Crystal, Symmetry, Method, Film extinction coefficient at 365 nm, 365 nm refractive index (RI) of the film
TaAu, #129, "r²SCAN, with independent particles", 2.64, 2.90